Calculated properties

| crystal | symmetry | theory | ¹¹⁹Sn Mössbauer isomer shift [mm/s] |
|---|---|---|---|
| Sn2Cs3H4F7 | C2/m, No. 12 | r²SCAN+rVV10, calibrated | 0.89 |
| SnHPO3 | Cc | r²SCAN+rVV10, calibrated | 3.29 |